Simulation summary

Formula	Symmetry	Method	Result
Ca2PtH4	#139	DFT (PBEsol)	lowest zone-center optical phonon frequency (negative if imaginary) 125.8 cm^-1
AuSbSe2	R-3m	LC-ωPBE	computed lowest direct band-gap energy E_dir 5.995 eV